{"compound": "ScS", "system": "(110) film, approximately 9 Å thick", "method": "PBEsol", "workfunction [eV]": 3.11}
{"compound": "AlN", "system": "neutral vacancy on the N sublattice in a sheet, calculated in a cell of 32 atoms", "method": "HSE06@PBE", "E_vac − E_CBM [eV]": 2.42}
{"compound": "orthorhombic LiCuHf2Se5", "space_group": "Cmcm", "method": "PBE+D3(BJ)", "enthalpy of formation [eV atom⁻¹]": -1.13}
{"compound": "tetragonal FeNi2 (1 0 0) surface", "space_group": "I4/mmm", "system": "5.0 Å thick layer", "method": "PET-OMat-S (machine-learned potential)", "surface energy per unit area [J/m²]": 2.46}
{"compound": "MgSnSTe", "space_group": "R3m", "method": "HSE06@PBE", "calculated band gap E_g [eV]": 0.46}
{"compound": "orthorhombic Ta2NbWMo2", "space_group": "Cmm2", "method": "PET-OMat-S (machine-learned potential)", "remark": "without LO-TO splitting", "highest phonon wavenumber at q = 0 (without LO–TO splitting) [cm^-1]": 218}
{"compound": "IrNiGeSi", "space_group": "Pmn21", "system": "(100) surface, 5.3 Å film", "method": "WC", "remark": "doubtful: it includes the strain energy of another functional's geometry", "surface energy per unit area [J/m²]": 1.98}
{"compound": "monoclinic Pb2Sn4Se3Te3", "space_group": "P2/m", "system": "neutral Te-on-Pb antisite (next to 2 Se and 4 Te), calculated in a cell of 24 atoms", "method": "LAK", "calculated HOMO-LUMO gap [eV]": 0.100}
{"compound": "TiAl3-type VPd3", "method": "PBEsol", "near-Fermi-level density of states (DOS, window half-width ≈ 0.2 eV) [states/eV per atom]": 0.834, "Fermi velocity averaged over the Fermi surface [10⁵ m/s]": 2.902, "spin polarization near E_F [%]": 23.06, "maximum local spin moment [μB]": 0.378}
{"compound": "monoclinic In2S2Se (1 0 0) surface", "space_group": "C2", "system": "14.8 Å thick layer", "method": "rVV10", "remark": "doubtful: it includes the strain energy of another functional's geometry", "surface energy per unit area [J/m²]": 0.48}
{"compound": "15R-SiC", "space_group": "R3m", "system": "substitutional B impurity at the C site (site 4 of 5), 1 out of 20", "method": "LDA", "ΔE_sub [eV]": 2.11}
{"compound": "trigonal In2AlGaN4", "space_group": "P3m1", "method": "PBEsol", "remark": "doubtful: the cell and its end members may not have kept one structure", "enthalpy of mixing ΔH_mix from the P3m1 end members InGaN2 and InAlN2 [meV atom⁻¹]": 1.453}
{"compound": "rhombohedral ordered In0.2Ga0.8Sb (11-20) surface", "space_group": "R3m", "system": "4.5 Å thick layer", "method": "SevenNet-l3i5 (machine-learned potential)", "surface energy per unit area [J/m²]": 0.33}
{"compound": "orthorhombic CoCuGe2 (1 0 0) surface", "space_group": "Pmn21", "system": "7.0 Å thick layer", "method": "vdW-DF2", "near-Fermi-level density of states (DOS, window half-width ≈ 0.2 eV) [states/eV per atom]": 0.677}
{"compound": "tetragonal CuO", "space_group": "P42/mmc", "system": "substitutional N impurity at the O site, with 25% nitrogen", "method": "SCAN", "near-Fermi-level density of states (DOS, window half-width ≈ 0.4 eV) [states/eV per atom]": 0.432}
{"compound": "monoclinic BiSb3Te6", "space_group": "Pm", "method": "PBE+D3(BJ)", "lattice parameter along the a axis [angstrom]": 7.456, "b lattice parameter [angstrom]": 4.300, "c-axis length [angstrom]": 10.30, "ρ [g/cc]": 6.945, "average nearest-neighbour interatomic distance [angstrom]": 3.030, "lattice parameter β (conventional cell) [deg]": 104.0}